First-principles data

- AlSiO3 (P-31m), (10-10) surface plane, 12.3 Å film: HISS E_vac − E_CBM 1.5 eV
- MgPb2S2Se (P3m1), (11-20) surface plane, 10.1 Å film: WC E_vac − E_CBM 3.7 eV